- amorphous HfO2 with 6.7 OH per nm², surface Hf atom (bonded to 5 O, and to O of the adsorbate; 2.9 Å below the adsorbate-free surface's top heavy atom) beside intact adsorbed Ti(OMe)4, coverage 0.84 per nm²: PBEsol ΔSCF on r²SCAN+rVV10 geometries (remark: its lab check passed, but had no case like this; one small patch, and a learned potential made the glass; its calibration, in a metal, may not carry over; a bond of the surface opens; less sure for a transition metal in a compound) core-level Hf 4f7/2 binding energy (from the vacuum level of the adsorbate-free surface, calibrated to one measured line) 20.45 eV